Within transition-state theory on rev-vdW-DF2//r2SCAN+rVV10, aniline adsorbed on (101) surface of α-cristobalite SiO<sub>2</sub> at a coverage of 4.9 NH<sub>2</sub> nm⁻² (surface cell area 1.63 nm²) (remark: not checked against measurements; the slab has a lower form; the surface is metastable, as it has a lower form) is found to have an Arrhenius parameter E<sub>a</sub> of molecular desorption at 250 °C of 0.54 eV, a log10 of the rate coefficient for molecular desorption in s⁻¹ at 150 °C of 10.5, a log10 of the rate coefficient for molecular desorption in s⁻¹ at 250 °C of 11.8 and a log10 of the rate coefficient for molecular desorption in s⁻¹ at 350 °C of 12.6.